Relaxed structures from a DFT study of the etch step CCl4(g) → CCl3 (on 3 Ni) + Cl (on 3 Ni), where the CCl3 is held only through its Cl, with no bond from its C to the surface (CCl4 breaking its C-Cl bond) on bare Ni(111)

They can include metastable forms and reference structures, such as a clean host or a free molecule. Learned potentials proposed many of the starting structures, and made any amorphous part.

A slab (CCl4Ni64, net moment 50.1 μB), relaxed in r2SCAN+rVV10 with the first 32 atoms held:
69
Lattice="9.8011 0 0 -4.9006 8.488 0 0 0 25" pbc="T T F"
Ni 0 1.415 6
Ni 2.45 1.415 6
Ni 4.901 1.415 6
Ni 7.351 1.415 6
Ni -1.225 3.537 6
Ni 1.225 3.537 6
Ni 3.675 3.537 6
Ni 6.126 3.537 6
Ni -2.45 5.659 6
Ni 0 5.659 6
Ni 2.45 5.659 6
Ni 4.901 5.659 6
Ni -3.675 7.781 6
Ni -1.225 7.781 6
Ni 1.225 7.781 6
Ni 3.675 7.781 6
Ni 1.225 0.707 8.001
Ni 3.675 0.707 8.001
Ni 6.126 0.707 8.001
Ni 8.576 0.707 8.001
Ni 0 2.829 8.001
Ni 2.45 2.829 8.001
Ni 4.901 2.829 8.001
Ni 7.351 2.829 8.001
Ni -1.225 4.951 8.001
Ni 1.225 4.951 8.001
Ni 3.675 4.951 8.001
Ni 6.126 4.951 8.001
Ni -2.45 7.073 8.001
Ni 0 7.073 8.001
Ni 2.45 7.073 8.001
Ni 4.901 7.073 8.001
Ni -1.22 2.123 9.981
Ni 1.231 2.119 9.981
Ni 3.681 2.116 9.987
Ni 6.13 2.119 9.982
Ni 2.454 4.242 9.986
Ni 4.909 4.242 9.987
Ni -2.443 4.251 10.003
Ni 0.004 4.251 10.003
Ni -3.659 6.359 10.002
Ni 1.221 6.359 10.003
Ni 3.682 6.363 9.981
Ni -4.891 8.483 9.98
Ni -2.436 8.478 10.002
Ni -0.003 8.478 10.003
Ni 2.452 8.482 9.98
Ni -1.219 6.363 10.057
Ni -1.218 3.497 11.947
Ni -3.699 7.794 11.945
Ni 1.263 7.795 11.947
Ni 0.004 1.409 11.967
Ni 2.448 1.434 11.962
Ni 4.917 1.434 11.965
Ni 7.361 1.409 11.968
Ni 1.249 3.513 11.962
Ni 3.684 3.532 11.977
Ni 6.117 3.511 11.964
Ni 2.484 5.651 11.961
Ni 4.884 5.651 11.962
Ni 3.683 7.78 11.967
Ni -2.476 5.634 12.058
Ni 0.041 5.636 12.057
Ni -1.218 7.814 12.058
Cl -2.706 5.511 14.34
Cl 0.259 5.503 14.341
Cl -1.216 8.076 14.335
C -1.221 6.363 15.028
Cl -1.22 6.365 16.761
